Computed values

amorphous In-Zn oxide (In:Zn = 1:5), In atom (bonded to 5 O; 3.17 Å from the defect) at interstitial H (charge -1; as a hydroxyl; nearest metals Zn at 2.4 Å, Zn at 2.5 Å, Zn at 2.7 Å, Zn at 2.8 Å and In at 2.8 Å) by HSE06 on r2SCAN geometries (remark: such values missed their lab check, which had only other elements; a learned potential made the glass; it may ionize in a larger cell; metals trap two of the electrons, and in HSE06 such forms are almost never as stable as charge +1; includes a lasting rearrangement of the glass) => ¹¹⁵In quadrupolar coupling constant C_Q -230 MHz
non-crystalline In-Ga oxide of metal composition In:Ga = 2:1, In atom (bonded to 6 O at 2.10 to 2.26 Å), quenched, defect-free, sample ID 4 by r2SCAN with semicore states (remark: such values missed their lab check, which had only other elements; a learned potential made the glass) => ¹¹⁵In quadrupolar coupling constant C_Q -196 MHz
In-Ga-Zn oxide (amorphous, 10:1:1 metal atomic ratio), In atom (bonded to 5 O; 3.57 Å from the defect) at interstitial H (charge -1; as a hydroxyl; nearest metals In at 2.6 Å, In at 2.6 Å, In at 2.7 Å, In at 2.8 Å and In at 3.1 Å) by LAK on r2SCAN geometries (remark: such values missed their lab check, which had only other elements; a learned potential made the glass; it may ionize in a larger cell; metals trap two of the electrons, and in HSE06 such forms are almost never as stable as charge +1) => ¹¹⁵In quadrupolar coupling constant C_Q 199 MHz
non-crystalline In-Ga oxide of metal composition In:Ga = 1:2, In atom (bonded to 6 O; 2.64 Å from the defect) at interstitial H (charge -1; as a hydroxyl; nearest metals In at 2.5 Å, In at 2.5 Å, Ga at 2.5 Å, Ga at 2.6 Å and In at 2.6 Å) by HSE06 on r2SCAN geometries (remark: such values missed their lab check, which had only other elements; a learned potential made the glass; metals trap two of the electrons, and in HSE06 such forms are almost never as stable as charge +1) => ¹¹⁵In quadrupolar coupling constant C_Q 120 MHz
non-crystalline In-Zn oxide of metal composition In:Zn = 1:2, In atom (with a share of the trapped electrons; neighbours O at 2.09, 2.09, 2.10 and 2.20 Å; nearest metal In at 2.79 Å; 5.31 Å from the defect) at interstitial H (charge -1; as a hydroxyl; nearest metals Zn at 2.3 Å, Zn at 2.4 Å, In at 2.8 Å, Zn at 3.0 Å and In at 3.0 Å) by HSE06 on r2SCAN geometries (remark: such values missed their lab check, which had only other elements; a learned potential made the glass; it may ionize in a larger cell; metals trap two of the electrons, and in HSE06 such forms are almost never as stable as charge +1) => ¹¹⁵In quadrupolar coupling constant C_Q 324 MHz, EFG asymmetry parameter η 0.33
amorphous In-Zn oxide (In:Zn = 1:1), In atom (bonded to 6 O; 3.04 Å from the defect) at interstitial H (charge -1; as a hydroxyl; nearest metals Zn at 2.5 Å, Zn at 2.7 Å, In at 2.8 Å, In at 2.8 Å and In at 3.0 Å) by r²SCAN (remark: such values missed their lab check, which had only other elements; a learned potential made the glass; it may ionize in a larger cell; metals trap two of the electrons, and in HSE06 such forms are almost never as stable as charge +1) => ¹¹⁵In quadrupolar coupling constant C_Q -190 MHz, EFG asymmetry parameter η 0.59
amorphous form of In$_{2}$O$_{3}$, In atom (bonded to 6 O; 2.42 Å from the defect) at an O vacancy holding two H (charge +2; as one H on metal and a hydroxyl; the missing O was bonded to 4 In; nearest metals In at 2.0 Å, In at 2.3 Å, In at 2.4 Å, In at 2.9 Å and In at 4.0 Å) by HSE06 on r2SCAN geometries (remark: such values missed their lab check, which had only other elements; a learned potential made the glass) => ¹¹⁵In quadrupolar coupling constant C_Q 257 MHz
non-crystalline In-Zn oxide of metal composition In:Zn = 2:1, In atom (bonded to 5 O at 2.05 to 2.22 Å), quenched, defect-free, sample ID 8 by LAK on r2SCAN geometries (remark: such values missed their lab check, which had only other elements; a learned potential made the glass) => ¹¹⁵In quadrupolar coupling constant C_Q 254 MHz
non-crystalline In-Zn oxide of metal composition In:Zn = 5:1, In atom (bonded to 6 O; 3.83 Å from the defect) at interstitial H (charge -1; as H on metal; nearest metals In at 1.8 Å, In at 2.3 Å, In at 2.4 Å, In at 3.6 Å and In at 3.7 Å) by HSE06 on r2SCAN geometries (remark: such values missed their lab check, which had only other elements; a learned potential made the glass; usually not the lowest form at this charge; includes a lasting rearrangement of the glass) => ¹¹⁵In quadrupolar coupling constant C_Q 128 MHz
In-Ga-Zn oxide (amorphous, 5:1:6 metal atomic ratio), In atom (bonded to 5 O; 2.31 Å from the defect) at an O vacancy (charge +2; the missing O was bonded to 1 In and 3 Zn; nearest metals Zn at 2.2 Å, In at 2.3 Å, Zn at 2.3 Å, Zn at 2.9 Å and Zn at 3.7 Å) by LAK on r2SCAN geometries (remark: such values missed their lab check, which had only other elements; a learned potential made the glass; includes a lasting rearrangement of the glass) => ¹¹⁵In quadrupolar coupling constant C_Q -390 MHz
In-Ga-Zn oxide (amorphous, 3:2:1 metal atomic ratio), In atom (bonded to 5 O at 2.08 to 2.20 Å), quenched, defect-free, sample ID 3 by r2SCAN with semicore states (remark: such values missed their lab check, which had only other elements; a learned potential made the glass) => ¹¹⁵In quadrupolar coupling constant C_Q 249 MHz
In-Ga-Zn oxide (amorphous, 4:1:1 metal atomic ratio), In atom (bonded to 4 O; to 6 O without the defect; 2.71 Å from the defect) at an O vacancy holding one H (charge -1; as H on metal; the missing O was bonded to 4 In; nearest metals In at 1.6 Å, In at 2.0 Å, In at 2.3 Å, In at 2.7 Å and In at 3.8 Å) by r²SCAN (remark: such values missed their lab check, which had only other elements; a learned potential made the glass; it may ionize in a larger cell; metals trap two of the electrons, and in HSE06 such forms are almost never as stable as charge +1) => ¹¹⁵In quadrupolar coupling constant C_Q -165 MHz, EFG asymmetry parameter η 0.81